Task: estimate the OFR2 result for RhIrSi2 [P2_1/m, no. 11] (-1% biaxial strain in the (010) plane).
Answer: energy relative to the unstrained cell 2.720 meV/atom and mean in-plane stress, positive in tension -2.892 GPa

Task: estimate the DFT-PBEsol result for FeSi [Pm-3m, no. 221] (+1% biaxial strain in the (111) plane).
Answer: energy relative to the unstrained cell 2.456 meV/atom and mean in-plane stress, positive in tension 3.899 GPa

Q: What does DFT-r2SCAN give for Sr2RhCoSi2 [P-4m2] (+3.6% biaxial strain in the (001) plane, other dimensions held) (remark: doubtful)?
A: The energy relative to the unstrained cell is 29.28 meV/atom.

Q: What does r2SCANh+SOC give for SnSi4Ge4C [Cm, no. 8] (+2.25% biaxial strain in the (100) plane)?
A: The energy relative to the unstrained cell is 12.00 meV/atom and the mean in-plane stress, positive in tension is 4.175 GPa.

Task: estimate the EAM (force field) result for NiFe7 [Cmmm, no. 65] (+1.2% biaxial strain in the (001) plane).
Answer: energy relative to the unstrained cell 3.697 meV/atom and mean in-plane stress, positive in tension 4.249 GPa

Task: estimate the PET-OMat-S (machine-learned potential) result for Sr3TiFe2O9 [P4/mmm] (+1.6% uniaxial strain along [110]).
Answer: energy relative to the unstrained cell 2.160 meV/atom and uniaxial stress, positive in tension 3.533 GPa

Q: What does DFT-r2SCAN give for Ge3Sn3Si2 [Cm, no. 8] (+0.5% biaxial strain in the (001) plane)?
A: The energy relative to the unstrained cell is 0.382 meV/atom and the mean in-plane stress, positive in tension is 0.558 GPa.

Task: estimate the CHGNet 0.3.0 (machine-learned potential) result for CuPdTi2Hf2 [Cmmm, no. 65] (-2.4% biaxial strain in the (001) plane) (remark: doubtful: it relaxed to a cell whose proportions differ from the given one's by over 8%).
Answer: energy relative to the unstrained cell 4.168 meV/atom and mean in-plane stress, positive in tension -1.756 GPa

Q: What does MACE-MPA-0+D3(BJ) (machine-learned potential) give for Sc2Sr2O5 [P4/mmm, no. 123] (-2.25% biaxial strain in the (100) plane, other dimensions held)?
A: The energy relative to the unstrained cell is 10.76 meV/atom and the mean in-plane stress, positive in tension is -5.628 GPa.

Q: What does DFT-r2SCAN give for Zn3Hg2Te5 [I-4m2, no. 119] (+3% biaxial strain in the (001) plane, other dimensions held)?
A: The energy relative to the unstrained cell is 15.75 meV/atom and the mean in-plane stress, positive in tension is 2.570 GPa.

Task: estimate the r2SCAN+D3(BJ) result for ZrHfSe10 [Amm2, no. 38] (-3.6% biaxial strain in the (001) plane, other dimensions held).
Answer: energy relative to the unstrained cell 29.71 meV/atom and mean in-plane stress, positive in tension -5.473 GPa

Q: What does SevenNet-l3i5 (machine-learned potential) give for InNiY [P-62m, no. 189] (+1% biaxial strain in the (10-10) plane)?
A: The energy relative to the unstrained cell is 1.055 meV/atom and the mean in-plane stress, positive in tension is 0.818 GPa.

Task: estimate the MACE-MPA-0 (machine-learned potential) result for TiTaNbMo6 [P312] (-0.75% biaxial strain in the (0001) plane).
Answer: energy relative to the unstrained cell 1.761 meV/atom and mean in-plane stress, positive in tension -2.315 GPa

Task: estimate the DFT-r2SCAN result for SnGeSe2 [C2/m] (+1% uniaxial strain along [0001]).
Answer: energy relative to the unstrained cell 0.443 meV/atom and uniaxial stress, positive in tension 0.677 GPa

Q: What does PET-MAD-S 1.6 (machine-learned potential) give for andalusite (Al2SiO5) (+3.6% shear strain between [100] and [001])?
A: The energy relative to the unstrained cell is 3.460 meV/atom and the shear stress is 2.859 GPa.

Task: estimate the PET-OMAD-S (machine-learned potential) result for Zn6MgSe5Te2 [R3m, no. 160] (-1.6% biaxial strain in the (0001) plane).
Answer: energy relative to the unstrained cell 4.226 meV/atom and mean in-plane stress, positive in tension -1.771 GPa